Computed values

aqueous-phase [Ru(C2H3N3)2(OH)(H2O)3]2+, octahedral, doublet, ligand bound by 2 ring N, protonated at ring N ×2; ligand, in any protonation state: 1,2,4-triazole by ωB97M-V/SMD//B3LYP-D4 with no outer waters -> lowest Wiberg bond order from Ru to the ligand's ring N 0.46, highest Wiberg bond order from Ru to the ligand's ring N 0.49, Wiberg bond index (WBI) between Ru and the hydroxo ligand 0.78, lowest Ru–OH2 Wiberg bond index 0.27, max. WBI(Ru–OH2) 0.29